formula	symmetry	system	theory	QS(Au) [mm/s]	V_zz at the Au nucleus [×10²¹ V/m²]	EFG asymmetry (Au)
monoclinic Ba3AuGa	C2/m, #12	197Au Mössbauer spectrum	r²SCAN	-1.50	-12.6	0.88